bare (0001)-oriented β-Si$_3$N$_4$ surface, surface Si atom (bonded to 3 N, and to C of the adsorbate; 0.2 Å below the adsorbate-free surface's top heavy atom) beside intact adsorbed Ru(EtCp)2, coverage 0.67 per nm²
functional: r2SCAN+rVV10
remark: the surface is metastable, as it has a lower form; partly dissociated, with a bond stretched by over 18%
shortest Si-N bond distance: 1.64 angstrom
d$_{max}$(Si–N): 1.85 angstrom
distance from surface Si to the bonded C atom of the adsorbate: 1.90 angstrom